{"compound": "indium vacancy near the a-Al2O3/a-In3GaZn2O8 interface", "system": "z = 2.3 Å into amorphous In3GaZn2O8, with z = 0 at interface 1", "method": "TASK", "remark": "one site in one model; the glass itself may hold the carrier; the defect moves or rebonds away from this site; includes a wider rearrangement of the stack; the same calculation in HSE06 missed its lab check", "(+2/+1) charge transition level above the a-In3GaZn2O8 VBM [eV]": 0.21}